a-Ga-Zn-O (cation ratio Ga:Zn = 1:5), O atom (bonded to 4 Zn at 1.92 to 2.03 Å), no defects, quench #7 / r²SCAN with semicore states (remark: such values missed their lab check; a learned potential made the glass) / ¹⁷O quadrupolar coupling constant C_Q: -2.19 MHz
C-type Y2O3, Al–vacancy defect pair (Al_Y–V_O), charge +1, spin 1/2, on the Y site with 6 O at a mean 2.28 Å, about C1 symmetry, nucleus: O with 4 Y at 2.21 to 2.35 Å, 2.21 Å from the atom with the most spin / DD-PBE0 on HSE06 geometries (remark: the sign means little, as η is near 1) / ¹⁷O NQCC: 0.77 MHz
Ruddlesden-Popper phase Ba4Hf3O10, (001) film, +2% epitaxial strain, I4/mmm phase, ideal RP cell axes, a ≤ b / PBEsol on r²SCAN+rVV10 geometries (remark: not checked against measurements; functionals give different space groups) / a-axis Born effective charge averaged over the Ba atoms: 2.64 e / average Z*bb(Ba): 2.64 e / mean Born effective charge Z*cc of Ba: 2.89 e / a-axis Born effective charge averaged over the Hf atoms: 5.68 e / average Z*bb(Hf): 5.68 e / mean Born effective charge Z*cc of Hf: 5.68 e
Ru(cyclo[CH2CHCHCHCHCH]) adsorbed on Ru(10-15) precovered with 11.8 O per nm², 1.35 nm² cell / optB88-vdW//rev-vdW-DF2 (remark: the same calculation in rev-vdW-DF2 missed its lab check on clean surfaces; the layer rearranges into a higher form than its reference, and a lower one may exist; the search may have missed a lower arrangement of the layer) / formation energy with Ru(s), CH4(g) and H2(g) as reference states: 5.58 eV